DFT results

ωB97M-V//r2SCAN+rVV10 run on AlOF (amorphous), ligand transfer F* + SiCl4 → Cl* + SiFCl3, which hands Cl to a top Al atom (originally bonded to 4 F and 2 O), 1.39 nm² surface cell (remark: r2SCAN+rVV10 missed its lab check on barriers; a lower path may exist; one site of one small amorphous model; the starting site has a lower form) finished: E(TS) − E(adsorbed state) = 1.20 eV, TS energy relative to separated reactants = 0.65 eV, reverse reaction barrier with the products still adsorbed = 1.62 eV, overall barrier including desorption (largest rise from any state to a later one) = 1.20 eV
a mean-field microkinetic model on r2SCAN+rVV10//rev-vdW-DF2 (worse than guessing on published processes) run on Ir thermal ALD on Ir(111) with Ir(CH2CHCH2)3 as the precursor and CH3OH as the co-reactant, doses: 10 Pa for 2 s then 100 Pa for 10 s, with 5 s purges (remark: this model missed its lab check; the precursor already loosens a ligand as it lands; the model has no sink for the precursor's carbon, so any that stays limits growth; no growth of Ir, with solid C favoured; that may be false, as this functional puts deposition too far uphill; not yet steady) finished: net growth per cycle (GPC) of Ir at 100 °C = 0.00 atoms/nm²
PBEsol run on ZnInGaO4 in R3m, Pt on Zn's site, ordered model, charge +2, 2 unpaired electrons (remark: its small supercell probably lowers the symmetry) finished: nearest-neighbor Pt–O distance = 2.00 Å, bond-stretching force constant k between Pt and its nearest O neighbor = 11.3 eV/Å², 2nd shortest Pt-O interatomic distance around Pt = 2.02 Å, bond-stretching force constant between platinum and its 2nd closest oxygen atom = 7.7 eV/Å², Pt–O distance (3rd to 4th nearest O atoms) = 2.03 Å, spring constant for stretching between platinum and the 3rd to 4th closest oxygen atoms = 7.0 eV/Å²
r2SCAN+rVV10 run on bare Si(100), with buckled dimers (p(2×2)), reaction N2H4 → NHNH2* + H* (dissociative adsorption), 1.18 nm² supercell finished: saddle-point distance R(H···Si) of the bond formed in the reaction = 1.75 Å, saddle-point distance R(N···Si) of the bond formed in the reaction = 1.83 Å, TS bond length of the scissile H-N bond = 1.50 Å, saddle-point imaginary-mode frequency (lower bound) = 1180 cm^-1
HSE06-D3(BJ)//r2SCAN+rVV10 run on amorphous Si2N2O (1.7 NH2/nm², 3.4 OH/nm², 3.4 NH/nm²), reaction O-H* + Hf(NMe2)4 → O-Hf(NMe2)3* + HNMe2 (with further changes of bonds; Hf(NMe2)4 = tetrakis(dimethylamido)hafnium), 1.18 nm² supercell (remark: not checked against measurements; its edge-sharing tetrahedra may be unusually reactive; one patch of a glass that a learned potential made; the slab has a lower form) finished: reaction energy from the separated reactants to the separated products, with the surface annealed = -1.96 eV
PBE0-D3(BJ)//ωB97X-D3(BJ) run on gas-phase dissociation AsCl2(NEtMe) → AsCl2 + NEtMe (remark: not checked against measurements) finished: BDE at 0 K = 2.44 eV
B2GP-PLYP-D3(BJ)//ωB97X-D3(BJ) run on the gas-phase dissociation GaH2(AsH3) → GaH(AsH3) + H (remark: not checked against measurements) finished: BDE at 0 K = 1.80 eV
RPBE ΔSCF on r2SCAN+rVV10 geometries run on bare Co(0001) slab, surface Co atom (bonded to 9 Co, and to C of the adsorbate; 0.1 Å above the adsorbate-free surface's top heavy atom; one of 2 alike) beside reacted AlEt3 (split into C4H10Al (on Co) and C2H5 (on Co)), 1.19 nm⁻² coverage (remark: its lab check passed, but had no case like this; other products may be lower; about the mean of a spin-split line) finished: Co 2p3/2 relative binding energy (substrate line set to zero) = -0.12 eV
DD-PBE0 on HSE06 geometries run on alpha-quartz SiO2 in P3_221, No. 154, rhenium substituting for silicon, charge -1, spin 2, about C2 symmetry, nucleus: O with 2 Si at 1.59 to 1.62 Å, 3.55 Å from the atom with the most spin, mean of 2 alike (remark: the ground state is unsure) finished: isotropic ¹⁷O hyperfine constant A_iso = -0.49 MHz, A_dip(¹⁷O) (A∥ = A_iso + 2A_dip) = -0.23 MHz, ¹⁷O quadrupole coupling constant = -5.85 MHz, N↑ − N↓ in the atom's Voronoi cell = 0.005 electrons
ωB97X-D3(BJ) run on gaseous VO(OH), name: hydroxooxovanadium finished: V Hirshfeld charge = 0.69 e, q_Hirshfeld(terminal O on central V) = -0.43 e, q_Hirshfeld(OH) = -0.26 e, integrated spin density on the V atom (Hirshfeld partitioning) = 2.12, Hirshfeld spin population on the terminal O atom bonded to the central V = -0.13, Hirshfeld spin population of the OH ligand = 0.01
PBE0-D3(BJ)/SMD//B3LYP-D4 run on formation of SiF(OH)(CH3)2 and SiH3(OH) from Si(OH)(CH3)2(OSiH3) and HF in aqueous solution, solutes in molecular (undissociated) form, 1 M in pure water, implicit solvation only (remark: checked against only a few measurements; the continuum hydrates HF too weakly) finished: Gibbs free energy of reaction at 25 °C = -33.6 kJ mol⁻¹
r2SCAN+rVV10 run on Cl2 adsorbed on β-Si3N4(0001) carrying 6.0 F atoms and 6.0 NH groups per square nanometre, molecular adsorption, coverage 0.67 nm⁻² finished: shortest nonbonded Cl···F distance between adsorbate Cl and surface F = 2.79 Å, largest change in d(Cl–Cl) from the free to the adsorbed molecule = 0.003 Å
r2SCAN-D4//ωB97X-D3(BJ) run on the gas-phase dissociative ionization e⁻ + CuCl(NH2) → Cu(NH2)⁺ + Cl + 2 e⁻ (remark: not checked against measurements; the double hybrid and the other functionals disagree) finished: Eth (thermochemical, 0 K) = 11.92 eV
r2SCAN-D4//ωB97X-D3(BJ) run on gas-phase WBr5 fragmenting into WBr4 and atomic bromine (remark: not checked against measurements) finished: BDE at 0 K = 2.19 eV
HSE06 + a hydrogenic model with r2SCAN's band mass run on Zn2SnO4 in P4_122, No. 91, magnesium interstitial (remark: a lower state may be missing; the host's gap may be too narrow; this method missed its lab check) finished: transition level ε(0/+) measured from the VBM = 3.30 eV, transition level ε(0/+) measured down from the CBM = 0.03 eV
B3LYP-D4/C-PCM run on transition state 1 in the aqueous-phase Ga–Sb scission of the GaSb model cluster Ga(OH)2(H2O)-SbH2 by HCl, 3 further explicit waters, etchant at 1 mol/L, its parts already together, a path on which the metal first binds the new group; at this point: Ga-Cl forms finished: Ga(central)–Sb(leaving) bond length = 2.611 Å, magnitude of the imaginary vibrational frequency = 46 cm^-1, gallium–chlorine separation along the forming bond = 3.104 Å, entering group–reaction centre–leaving group angle = 89 deg
r2SCAN+rVV10//rev-vdW-DF2 run on TiCl3* on TiSi2(131) (C54 phase, Si/Ti termination, cell with a < b < c) (remark: the same calculation in rev-vdW-DF2 missed its lab check on binding energies) finished: harmonic Gibbs free energy of adsorption at 10 Pa and 200 °C = -3.08 eV, harmonic Gibbs free energy of adsorption at 10 Pa and 300 °C = -2.80 eV, harmonic Gibbs free energy of adsorption at 10 Pa and 400 °C = -2.53 eV
rev-vdW-DF2 run on Zn(C2H5)F* → ZnF* + C2H5* on Ru(0001) (remark: this method puts whole depositions too far uphill) finished: reaction energy for separately adsorbed reactants and products = -0.60 eV
LAK with a full core hole on r2SCAN geometries run on a-In–Ga–Zn–O with cation ratio In:Ga:Zn = 1:1:4, O atom (neighbours Zn at 1.95 Å (which has 4 O), In at 2.11 Å (5 O), In at 2.18 Å (5 O), Zn at 2.21 Å (5 O); 2.82 Å from the defect) at an O vacancy (charge +2; the missing O was bonded to 1 In and 3 Zn; nearest metals Zn at 2.4 Å, Zn at 2.4 Å, Zn at 2.4 Å, In at 2.6 Å and Zn at 3.1 Å), 1 eV line broadening, absolute energy scale set by the measured peak of ZnO (remark: such values missed their lab check; a learned potential made the glass; includes a lasting rearrangement of the glass) finished: O K-edge absorption threshold (taken at a cross-section of 0.25 Mb) = 531.18 eV, centre of gravity of the oxygen K-edge X-ray absorption spectrum over 528–548 eV = 538.25 eV, X-ray absorption peak energy Ep (O K edge, 1st of 5 peaks) = 532.6 eV, O K-edge NEXAFS peak energy (2nd peak out of 5) = 536.0 eV, O K-edge XANES peak position (peak 3 of 5) = 537.6 eV, O K-edge NEXAFS peak position (4th of 5) = 540.0 eV
r2SCAN-D4/SMD//B3LYP-D4 with no outer waters and a literature proton hydration energy run on ionization of aqueous HNO2 to NO2⁻ and H⁺, ligand, in any protonation state: nitrite (remark: the same calculation in ωB97M-V/SMD missed its lab check; the method's mean absolute error on like measurements is 3.4 log units) finished: pKa (25 °C) = 3.5
r2SCAN+rVV10 run on Mo(110) (clean surface), tetrakis(dimethylamido)molybdenum adsorbed on a full inhibitor layer of (dimethylamino)trimethylsilane (bound by SiMe3(NMe2) → SiC5H14N* + ½ H2; 2.0 per nm²), 1.54 nm² supercell finished: closest N···H contact, N of the molecule to H of an inhibitor = 2.46 Å, height of the precursor's Mo relative to the undisturbed layer's topmost non-H atom = 2.6 Å, sum of the Bader net atomic charges over the adsorbed molecule = 0.07 e
ωB97M-V//r2SCAN+rVV10 run on EtOH adsorbed on bare monoclinic ZrO2(-111), molecular adsorption, coverage 0.75 nm⁻² finished: E_ads (negative for stable adsorption) = -1.51 eV
PBEsol + Boltzmann transport with electron-phonon scattering run on TaPd in P4/nmm (remark: the same calculation in r2SCAN missed its lab check) finished: ρa(295 K), phonon-limited = 12.9 μΩ-cm, ρc(295 K), phonon-limited = 24.2 μΩ-cm, phonon-limited electrical resistivity at 295 K from the direction-averaged conductivity = 15.3 μΩ-cm, λ_mfp at 295 K, from ρλ/ρe-ph = 7.52 nm
optB88-vdW//r2SCAN+rVV10 run on amorphous Al2O3 with 7.2 OH/nm², reaction butanal → C4H7O* + H* (as an enolate), 1.11 nm² supercell (remark: r2SCAN+rVV10 missed its lab check on barriers; one patch of a glass that a learned potential made; the slab has a lower form) finished: TS energy relative to separated reactants = -0.20 eV
CCSD(T)//ωB97X-D3(BJ) run on the gas-phase dissociative ionization e⁻ + allyl → CH2CHCH + H⁺ + 2 e⁻, parent molecule: allyl radical (remark: not checked against measurements) finished: Eth (thermochemical, 0 K) = 18.26 eV
HSE06 run on diamond-cubic Ge, substitutional boron atom paired with the fluorine interstitial, charge-state-specific ground-state geometry finished: change in defect formation energy at -1.5% volumetric strain under hydrostatic deformation, charge state 0 = -18 meV, change in defect formation energy at +1.5% volumetric strain under hydrostatic deformation, charge state 0 = 16 meV, ΔEf at -2% biaxial strain in the (001) plane, lowest-energy defect orientation, q = 0 = -41 meV, ΔEf at +2% biaxial strain in the (001) plane, lowest-energy defect orientation, q = 0 = 22 meV, change in defect formation energy at -1% strain under uniaxial stress along [110] for charge state 0, most favorable orientation = -53 meV, change in defect formation energy at +1% strain under uniaxial stress along [110] for charge state 0, most favorable orientation = -40 meV
PBEsol on r2SCAN geometries run on BN in F-43m, No. 216, phosphorus on a nitrogen site at a coherent twin boundary (CTB) on (111), rotational twin, charge state 0 (remark: not checked against measurements) finished: segregation energy at the site closest to the fault plane (negative = bound) = -0.111 eV
r2SCAN run on amorphous In-Ga-Zn oxide (In:Ga:Zn = 5:1:3), O atom (bonded to 2 In and 1 Ga; 3.02 Å from the defect) at an O vacancy holding two H (charge 0; as two H on metals; the missing O was bonded to 3 In and 1 Ga; nearest metals Ga at 1.9 Å, In at 2.3 Å, In at 2.3 Å, In at 2.4 Å and In at 3.5 Å) (remark: such values missed their lab check; a learned potential made the glass) finished: ¹⁷O quadrupole coupling C_Q (eQV_zz/h) = 5.99 MHz, η (EFG) = 0.39
LAK on r2SCAN geometries run on Ga2O3 in the amorphous state, Ga atom (neighbours O at 1.81, 1.87, 1.90, 1.97 and 2.21 Å; nearest metal Ga at 2.81 Å; 4.44 Å from the defect) at an O vacancy (charge +1; the missing O was bonded to 3 Ga; nearest metals Ga at 1.7 Å, Ga at 2.3 Å, Ga at 3.1 Å, Ga at 3.3 Å and Ga at 3.6 Å) (remark: a learned potential made the glass; this form is never the stable one in HSE06) finished: s-orbital spin population in the atom's PAW sphere = 0.003 electrons, p spin population ρp inside the atom's PAW sphere = -0.001 electrons, on-site d spin population (PAW sphere) = 0.002 electrons
transition-state theory on ωB97M-V//r2SCAN+rVV10 run on amorphous HfO2 with 6.7 OH/nm², reaction O-H* + Hf(MeCp)2Me(OMe) → O-Hf(MeCp)2Me* + MeOH (Hf(MeCp)2Me(OMe) = methoxo(methyl)bis(methylcyclopentadienyl)hafnium) at a full inhibitor layer of acetylacetone (enol) (bound by Hacac + OH* → C5H7O2* + H2O; 3.3 per nm²), less one molecule per cell,, surface cell area 1.19 nm², p = 10 Pa (remark: not checked against measurements; a spectator ligand has slipped on or left its metal; one patch of a glass that a learned potential made; with estimated vibrations) finished: log10[k(250 °C)/s⁻¹] for the adsorbed precursor state reacting = -12.0
PBEsol run on HfN in Fm-3m, No. 225, randomly distributed substitutional W on Hf sites, c = 2.9/100 per lattice site, or 6% relative to Hf sites only finished: crystallographic density Dx = 14.3 g cm⁻³, relative volume difference from the pristine crystal with the same number of sites (uncertain by 0.5 percentage points or more) = -0.8 %
r2SCAN run on 3C-SiC in F-43m, interstitial Mn (remark: a lower state may be missing) finished: number of unpaired electrons (q = +2) = 5, number of unpaired electrons (q = +1) = 0.0, Mn local moment for q = +2 (PAW sphere) = 3.23 μ_B